the reaction acac* + H2O* → Hacac* + OH* on Ir(100), Hacac: acetylacetone (enol), acac: acetylacetonate; RPBE//rev-vdW-DF2 (remark: not checked against measurements); surface reaction energy ΔE, each adsorbate in its own cell -0.11 eV